{"compound": "CdCl2-type CdBr2", "space_group": "R-3m", "method": "HSE06", "calculated widest DOS gap near the Fermi level E_F [eV]": 4.003, "calculated energy gap between occupied and unoccupied states [eV]": 4.003, "experiment": "band gap 4.5 eV"}
{"compound": "rock-salt calcium selenide(001) surface", "system": "film thickness 5.9 Å", "method": "r2SCAN", "nearest-neighbor distance averaged over all atoms [Å]": 2.924, "film thickness measured between the outermost atomic centers [Å]": 3.111, "smallest interatomic separation [Å]": 2.924}
{"compound": "Sc₆Se₃Te₂S₄", "system": "isolated sheet", "method": "PBE", "remark": "doubtful: it includes the strain energy of another functional's geometry", "enthalpy of mixing from the two-dimensional end members Sc₂SeTe₂ and Sc₂SeS₂ of the same structure type [meV atom⁻¹]": 31.87}
{"compound": "Ag₂InAlSe₄(100) surface", "space_group": "I-4", "system": "film thickness 9.0 Å", "method": "PBEsol", "VBM depth below vacuum [eV]": 5.73}
{"compound": "PdNi", "space_group": "R-3m", "system": "point defect Al_Ni, dopant: Al, 12.5%", "method": "PBE", "DOS near E_F (about ±0.4 eV) [states/eV per atom]": 1.234, "spin polarisation in the vicinity of the Fermi level [%]": -51.34, "net spin magnetic moment per cell [μB]": 5.67, "largest local magnetic moment (spin contribution) [μB]": 0.760}
{"compound": "Ga₄P₂AsSb", "space_group": "R3m", "system": "neutral point defect V_Ga (next to 3 P and 1 Sb), 32 atoms per supercell", "method": "PBE", "mean outward relaxation of the nearest neighbours around the defect [Å]": -0.181, "largest host-atom relaxation distance [Å]": 0.492}
{"compound": "ordered TaW₀.₅Mo₁.₅(010) surface", "space_group": "Amm2", "system": "film thickness 9.2 Å", "method": "PBE", "E_surf [J/m2]": 2.71}
{"compound": "ordered In₀.₅Ga₀.₅As", "space_group": "P3m1", "system": "neutral point defect V_As (next to 1 Ga and 3 In), 36-atom supercell, referenced to the pure elements", "method": "r2SCAN", "formation enthalpy [eV]": 2.11}
{"compound": "RbLaAl2As2", "space_group": "Pm", "system": "Sb substituting for As (3-fold site), 1 in 8", "method": "HSE06@PBE", "calculated widest DOS gap near the Fermi level E_F [eV]": 0.590, "calculated energy gap between occupied and unoccupied states [eV]": 0.590}
{"compound": "B1 lead sulfide(001) surface", "system": "film thickness 8.8 Å", "method": "revPBE", "remark": "doubtful: it includes the strain energy of another functional's geometry", "E_surf [J/m2]": 0.14}
{"compound": "ordered MoS₀.₅Se₁.₅", "space_group": "P2/m", "system": "isolated sheet, 1-layer-thick film", "method": "LDA", "calculated direct gap E_g,dir [eV]": 1.530}
{"compound": "GdInN₂", "space_group": "R-3m", "method": "PET-OMat-S (machine-learned potential)", "G_VRH [GPa]": 63.66, "E_VRH [GPa]": 165.7, "elastic stiffness coefficient c11 [GPa]": 262.2, "elastic stiffness coefficient c12 [GPa]": 95.65, "elastic stiffness coefficient c13 [GPa]": 74.51, "elastic stiffness coefficient c33 [GPa]": 238.8}
{"compound": "Sc3Al2N5", "space_group": "C2/m", "system": "(100) surface, 13.9 Å film", "method": "PBE", "calculated direct gap E_g,dir [eV]": 1.237}
{"compound": "NaSn₂(100) surface", "space_group": "Fmmm", "system": "film thickness 11.6 Å", "method": "PBEsol", "nearest-neighbor distance averaged over all atoms [Å]": 3.099, "film thickness measured between the outermost atomic centers [Å]": 9.500, "smallest interatomic separation [Å]": 2.956}
{"compound": "B27-titanium monoboride(001) surface", "system": "film thickness 9.1 Å", "method": "r2SCAN", "E_vac − E_F [eV]": 3.72}
{"compound": "α-cristobalite silica(100) surface", "space_group": "P4₁2₁2", "system": "film thickness 7.6 Å", "method": "SevenNet-0+D3(BJ) (machine-learned potential)", "E_surf [J/m2]": 0.79, "experiment": "SiO2 (phase not stated): mean surface energy 0.307 J/m² (silica)"}